Ti3Sr2O8 (Cmm2) / HSE06, of the electrons alone, at long wavelengths / linear birefringence: 0.029 / n: 2.165
cubic Laves phase Fe2Sc, (110) surface / r2SCAN / E_surf: 2.07 J m-2
AuPd4B (C2/m) / r2SCAN with the coupling to phonons / electronic specific heat coefficient γ calculated with r2SCAN: 4.54 mJ/(mol K²)
Ga2AgAsSe2 (I-4m2) / HSE06 / calculated bandgap energy: 0.87 eV